Copper at an interstitial site in diamond cubic Si (Fd-3m) (charge +1, no free-carrier scattering, 1e20 defects/cm³) was studied in HSE06 (partly with r²SCAN force constants) + T-matrix and Boltzmann transport (remark: the same calculation in r2SCAN missed its lab check on dopants that give free carriers), where its κL at 200 K equals 122 W/(m·K), its κL at 400 K equals 68.0 W/(m·K) and its κL at 600 K equals 47.9 W/(m·K).
Within PBEsol (partly with r²SCAN force constants) + T-matrix and Boltzmann transport, substitutional germanium on the arsenic site in ZB GaAs (charge -1, no free-carrier scattering, 1e20 defects/cm³) (remark: the same calculation in r2SCAN missed its lab check on dopants that give free carriers; the defect's scattering is probably a little low; the change in the bonds probably reaches beyond the atoms calculated) is found to have a κL at 200 K of 52.7 W/(m·K), a κL at 400 K of 24.1 W/(m·K) and a κL at 600 K of 15.1 W/(m·K).
A vacant O lattice site in ZnInGaO4 (R3m) (ordered model, (1 Zn + 3 In)-coordinated O site, neutral, 1e20 defects/cm³, averaged over directions) was studied in HSE06 (partly with r²SCAN force constants) + T-matrix and Boltzmann transport (remark: the same calculation in r2SCAN missed its lab check; the real, disordered material conducts heat much less well; a lower structure may have been missed; this charge state may not be the stable one), where its κL at 200 K equals 27.2 W/(m·K), its κL at 400 K equals 13.3 W/(m·K) and its κL at 600 K equals 8.98 W/(m·K).
Within PBEsol (partly with r²SCAN force constants) + T-matrix and Boltzmann transport, substitutional sodium on the indium site in zinc-blende InP (charge -2, no free-carrier scattering, 1e20 defects/cm³) (remark: the same calculation in r2SCAN missed its lab check on dopants that give free carriers; the defect's scattering is probably a little low) is found to have a κL at 200 K of 20.8 W/(m·K), a κL at 400 K of 12.2 W/(m·K) and a κL at 600 K of 8.64 W/(m·K).
Within PBEsol (partly with r²SCAN force constants) + T-matrix and Boltzmann transport, substitutional copper on the boron site in c-BN (charge -2, no free-carrier scattering, 1e20 defects/cm³) (remark: the same calculation in r2SCAN missed its lab check on dopants that give free carriers; the defect's scattering is probably a little low; from a small supercell, whose images affect the defect strongly) is found to have a κL at 200 K of 520 W/(m·K), a κL at 400 K of 297 W/(m·K) and a κL at 600 K of 249 W/(m·K).
Substitutional potassium on the aluminum site in α-Al2O3 (R-3c) (charge -2, K relaxed off the site, no free-carrier scattering, 1e20 defects/cm³, averaged over directions) was studied in r²SCAN + T-matrix and Boltzmann transport (remark: this method missed its lab check on dopants that give free carriers; the defect's scattering is probably a little low), where its κL at 200 K equals 49.2 W/(m·K), its κL at 400 K equals 21.8 W/(m·K) and its κL at 600 K equals 14.9 W/(m·K).
Substitutional phosphorus on the silicon site in beta-Si3N4 (charge -1, P relaxed off the site, like an interstitial beside a vacancy, no free-carrier scattering, 1e20 defects/cm³, averaged over directions) was studied in r²SCAN + T-matrix and Boltzmann transport (remark: this method missed its lab check on dopants that give free carriers; the defect's scattering is probably a little low; this method makes the pure crystal's conductivity far too high), where its κL at 200 K equals 172 W/(m·K), its κL at 400 K equals 86.0 W/(m·K) and its κL at 600 K equals 58.7 W/(m·K).
Within PBEsol (partly with r²SCAN force constants) + T-matrix and Boltzmann transport, V on Zn's site in wurtzite ZnO (P63mc) (charge +3, no free-carrier scattering, 1e20 defects/cm³, averaged over directions) (remark: the same calculation in r2SCAN missed its lab check on dopants that give free carriers; the defect's scattering is probably a little low) is found to have a κL at 200 K of 36.8 W/(m·K), a κL at 400 K of 19.6 W/(m·K) and a κL at 600 K of 13.2 W/(m·K).